DFT results

compound & symmetry & system & method & remark & surface formation energy [J m⁻²] \\
\hline
Al$_6$La$_2$Zn$_3$(10$\bar{1}$0) surface & P$\bar{6}$2m, no. 189 & slab thickness = 6.7 Å & mBEEF & doubtful: it includes the strain energy of another functional's geometry & 1.2 \\
SrCF & C2/m & (010) surface, 4.1 Å film & DFT (r2SCAN) & - & 0.6 \\
Mg$_5$Pt$_3$(101) surface & I4/mcm, no. 140 & slab thickness = 7.0 Å & PET-OMat-S (machine-learned potential) & - & 1.0 \\
CoPtZr$_4$(101) surface & P4/mcc, no. 124 & slab thickness = 6.2 Å & DFT (LDA) & doubtful: it includes the strain energy of another functional's geometry & 2.2 \\
IrPt$_2$(10$\bar{1}$0) surface & P$\bar{3}$m1, no. 164 & slab thickness = 12.0 Å & DFT (r2SCAN) & - & 2.1 \\
AgHfZn(11$\bar{2}$0) surface & P$\bar{6}$m2, no. 187 & slab thickness = 6.8 Å & DFT (PBEsol) & - & 1.7 \\
Ge$_2$NiYZn(100) surface & I$\bar{4}$m2, no. 119 & slab thickness = 8.0 Å & HISS & doubtful: it includes the strain energy of another functional's geometry & 1.5 \\
CGaTi$_6$(11$\bar{2}$0) surface & R$\bar{3}$, no. 148 & slab thickness = 3.9 Å & HISS & doubtful: it includes the strain energy of another functional's geometry & 2.2 \\